Computed values

(11-20) Pd3Se8 surface [R-3] by r²SCAN => E_surf 0.38 J m-2